Compound  Symmetry  System  Method  Remark  Result
AlCaMg  P6̄2m  -  MACE-MPA-0 (machine-learned potential)  doubtful: it relaxed to a cell whose proportions differ from the given one's by over 8%  shear modulus (Hill average) 21.58 GPa; Young's modulus (Hill average) 53.67 GPa; elastic constant C11 57.62 GPa; elastic constant C12 15.55 GPa; elastic constant C13 29.85 GPa; elastic constant C33 48.85 GPa
orthorhombic cesium permanganate(001) surface  -  4.0 Å thin film  r2SCAN+rVV10  -  ionization potential 7.5 eV
strontium nitride hydride(112̄0) surface  R3̄m  13.2 Å thin film  GGA-PBEsol  -  computed band gap 1.1 eV
In₆LaY₂  P6/mmm  -  MS-PBEl  doubtful  density of states within about 0.2 eV of the Fermi level 0.420 states/eV per atom
SrAg2Al2  I4/mmm  (100) surface, 4.3 Å film  HSE  -  computed band gap 0.0 eV
beta-MoB2  R-3m  Na substituting for Mo, 1 in 8  r²SCAN  -  substitution energy 3.4 eV
Ga₂Pt₉Ta  P4/mmm  Ga-site Si (SiGa), on 1 of 8 sublattice sites  SevenNet-l3i5 (machine-learned potential)  -  substitution energy 0.3 eV
ordered SnTe₀.₆₂₅S₀.₃₇₅  Cm  -  rev-vdW-DF2  -  electron effective mass 0.18 m_e